Calculated properties

Calculations on ScRhP (space group P-62m) with DFT-r2SCAN yield a theoretical density of 6.58 g/cm^3, a decomposition energy (negative if stable) of 7 meV per atom, a cohesive energy (E_coh) of 5.67 eV atom⁻¹ and a DOS(EF) of 0.63 per eV per atom.
Calculations on NaCaTi₂VSiO₁₀ (space group P2₁) with DFT-r2SCAN yield a theoretical density of 3.46 g/cm^3 and a cohesive energy (E_coh) of 6.21 eV atom⁻¹.
With DFT-r2SCAN, we obtain for Ca₂Au₂BiSb (space group P3m1) a theoretical density of 8.79 g/cm^3, a decomposition energy (negative if stable) of 30 meV per atom, a cohesive energy (E_coh) of 3.48 eV atom⁻¹ and a DOS(EF) of 0.03 per eV per atom.
With DFT-r2SCAN, we obtain for ZrSnO₄ (space group Cmmm) a theoretical density of 6.06 g/cm^3, a decomposition energy (negative if stable) of 41 meV per atom and a cohesive energy (E_coh) of 6.15 eV atom⁻¹.
Calculations on LaB2N3 (space group P63/mcm) with DFT-r2SCAN yield a theoretical density of 4.85 g/cm^3, a decomposition energy (negative if stable) of 39 meV per atom and a cohesive energy (E_coh) of 6.58 eV atom⁻¹.
With DFT-PBE, we obtain for Ti2FeC (space group I4mm) a theoretical density of 5.66 g/cm^3, a decomposition energy (negative if stable) of 64 meV per atom, a cohesive energy (E_coh) of 6.41 eV atom⁻¹ and a DOS(EF) of 0.14 per eV per atom.
Calculations on Li₂ZrTeO₆ (space group R3) with DFT-r2SCAN yield a theoretical density of 5.10 g/cm^3, a decomposition energy (negative if stable) of -2 meV per atom and a cohesive energy (E_coh) of 5.12 eV atom⁻¹.
With DFT-r2SCAN, we obtain for ScZrTcPt (space group F-43m) a theoretical density of 10.19 g/cm^3, a decomposition energy (negative if stable) of 41 meV per atom, a cohesive energy (E_coh) of 6.25 eV atom⁻¹ and a DOS(EF) of 0.31 per eV per atom.